{"compound": "europium-doped tetragonal Hf₀.₅Zr₀.₅O₂ (space group P42/nmc) with Eu on 12.5% of its cation sites and compensating vacancies on 3.12% of its O sites", "system": "fully relaxed, single Hf₁₄Zr₁₄Eu₄O₆₂ SQS", "method": "HSE06 on r²SCAN+rVV10 geometries", "remark": "not checked against measurements; the tetragonal cell is distorted, and is tetragonal only on average; nearer to cubic than to tetragonal; 4f levels left out", "computed VBM–CBM gap (counting any defect levels) [eV]": 5.59}
{"compound": "amorphous gallium-zinc oxide (1:5 Ga:Zn)", "system": "O atom (bonded to 1 Ga and 3 Zn at 1.88 to 2.01 Å), quenched, defect-free, sample ID 7", "method": "r²SCAN with semicore states", "remark": "such values missed their lab check; a learned potential made the glass", "¹⁷O quadrupole coupling constant (C_Q) [MHz]": 1.43}
{"compound": "α-quartz germanium dioxide", "system": "P–Hf defect pair (P(Ge)–Hf(Ge)), charge 0, spin 1/2, about C1 symmetry, nucleus: O with 1 P at 1.53 Å and 1 Hf at 2.23 Å, 2.63 Å from the atom with the most spin", "method": "PBEsol on HSE06 geometries", "remark": "this charge is never the stable one", "¹⁷O Fermi contact term [MHz]": -110, "¹⁷O dipolar hyperfine coupling T (A∥ = a_iso + 2T) [MHz]": -10.6, "quadrupolar coupling constant χ of oxygen-17 [MHz]": -4.02, "net unpaired spin inside the atomic Voronoi polyhedron [electrons]": 0.098}
{"compound": "pristine TiN (100) facet", "system": "N atom (in C12H29N3Ta; bonded to 2 C and Ta, and to Ti of the surface) of the adsorbed product of the step Ta(NtBu)(NEt2)3 → Ta(NtBu)(NEt2)2* + NEt2*, θ = 0.86 nm⁻²", "method": "RPBE ΔSCF on r²SCAN+rVV10 geometries", "remark": "its lab check passed, but had no case like this; the product may have lower forms; the hole is probably overscreened in this small cell", "N 1s BE (vs. EF, one-point calibration to experiment) [eV]": 399.15, "EB(N 1s) − EB(substrate N 1s) [eV]": 1.93}
{"compound": "orthorhombic titanium monosilicide", "space_group": "Pnma, no. 62", "system": "randomly located carbon interstitial defects (C_i), c = 6.2/100 per lattice site", "method": "GGA-PBEsol", "remark": "the interstitials may not be on their most stable site", "typical nearest-neighbor distance d(C–C) [angstrom]": 3.73, "typical separation of C from its nearest Si neighbour [angstrom]": 1.98, "typical separation of C from its nearest Ti neighbour [angstrom]": 2.01, "typical nearest-neighbor distance d(Si–Si) [angstrom]": 2.37, "typical separation of Si from its nearest Ti neighbour [angstrom]": 2.53, "typical nearest-neighbor distance d(Ti–Ti) [angstrom]": 3.12}
{"compound": "Y on W's site beside an adatom of H in free-standing monolayer 2H-WS2", "method": "r²SCAN+rVV10", "remark": "the same atoms are lower as another defect; a lower bound, as the guest's own compounds aren't counted; not checked against measurements", "formation energy in the neutral charge state (W-rich limit, μ_Y from hcp Y, μ_H from H₂ gas) [eV]": 0.96, "formation energy in the neutral charge state (S-rich limit, μ_Y from hcp Y, μ_H from H₂ gas) [eV]": -1.59}
{"compound": "Rh(cod)Cp adsorbed on Rh(211) precovered with 7.9 NH per nm²", "system": "1.78 nm² cell, cod: 1,5-cyclooctadiene", "method": "optB88-vdW//rev-vdW-DF2", "remark": "the same calculation in rev-vdW-DF2 missed its lab check on clean surfaces; it binds differently on the clean surface", "coverage-induced change in adsorption energy from the clean surface (positive if weaker) [eV]": 1.83}
{"compound": "[Au(C₂H₃N₃)₂(H₂O)₂]³⁺ in aqueous solution", "system": "square planar, singlet, ligand bound by 2 ring N, protonated at ring N ×2; ligand, in any protonation state: 1,2,4-triazole", "method": "B3LYP-D4/C-PCM with no outer waters", "bond length r(O-H) at the H bearing the most positive charge [angstrom]": 0.980, "zero-point vibrational energy [kJ/mol]": 467.3, "CN_Au": 4}